Y3Te5 [Pmmm, No. 47] was studied in r²SCAN+rVV10, where its net moment equals 0.0 μB per atom.
CdMnO3 [Pnma, No. 62] was studied in r²SCAN+U (remark: the magnetic order is undecided), where its net moment equals 0.6 μB per atom.
Within DFT (r2SCAN), CsBaBi [Pnma, No. 62] is found to have a net moment of 0.0 μB per atom.
Within r²SCAN+rVV10, SiNOF5 [P1] is found to have a net moment of 0.0 μB per atom.
Within DFT (r2SCAN), bismuth iron chromium oxide [P21, No. 4] is found to have a net moment of 0.0 μB per atom.
BaGaSi5 [Pnma] was studied in DFT (r2SCAN), where its net moment equals 0.0 μB per atom.
Zr5Al2SiN [C2/m] was studied in DFT (r2SCAN), where its net moment equals 0.0 μB per atom.
Within DFT (r2SCAN), BaSiI [I-42m] is found to have a net moment of 0.0 μB per atom.
Within DFT (r2SCAN), Ta3B2N [Cmmm, No. 65] is found to have a net moment of 0.0 μB per atom.
TiW2C3 [P63/mmc, No. 194] was studied in DFT (r2SCAN), where its net moment equals 0.0 μB per atom.
Within vdW-DF3-opt2, Na4Bi3 [I4/mmm] is found to have a net moment of 0.0 μB per atom.
Within r²SCAN+rVV10, K2TlP7 [Cc, No. 9] is found to have a net moment of 0.0 μB per atom.
Within r²SCAN+U, Ta2V4O9 [P321, No. 150] is found to have a net moment of 0.0 μB per atom.
Mg3Cd4SnTe8 [R3m, No. 160] was studied in r²SCAN+rVV10, where its net moment equals 0.0 μB per atom.
Within r²SCAN+rVV10, Mg2Be8Se9S [P-4m2, No. 115] is found to have a net moment of 0.0 μB per atom.
Within DFT (r2SCAN), KBa2SrTi2Ta2O12 [R-3m, No. 166] is found to have a net moment of 0.0 μB per atom.